Calculated properties

When a free-standing (101) film of 2 cation layers cut from tetragonal (P42/nmc) HfO2 (indexed on a 3.6 × 3.6 × 5.2 Å cell, bare) is calculated with HSE06 on r²SCAN+rVV10 geometries (remark: not checked against measurements; the k-mesh can miss a band edge), the electron affinity (from the bulk band edge, mean of both faces) is 2.17 eV.
We ran one-shot HSE06 on r²SCAN+rVV10 orbitals and geometries on a freestanding (010)-oriented nonpolar Pbcn ZrO₂ thin film with a thickness of 4 cation layers (5.0 x 5.6 x 5.2 Å reference cell for hkl, uncovered surfaces) (remark: not checked against measurements; the Pbcn crystal isn't quite a minimum; it may have no barrier to the lower form; only metastable; the k-mesh can miss a band edge) and found that its electron affinity (from the bulk band edge, mean of both faces) is -0.41 eV.
We ran one-shot HSE06 on r²SCAN+rVV10 orbitals and geometries on a vacuum-separated Hf₀.₅Zr₀.₅O₂ (001) slab containing 6 cation planes and constructed from the non-centrosymmetric orthorhombic structure (space group Pca2_1) (polar axis: c, cation order: alternating Hf/Zr planes, NH₃ uptake per face: 2 per 26 Å² cell, face labels: by as-cut polarization) (remark: not checked against measurements; the lowest empty level may be a vacuum state; the film left that phase as it relaxed, and what it became depends on the search; sensitive to the arrangement of H; the k-mesh can miss a band edge) and found that its electron affinity (polarization's positive face) is 0.53 eV, its electron affinity (polarization's negative face) is 1.69 eV and its calculated band gap (counting any surface states) is 3.97 eV.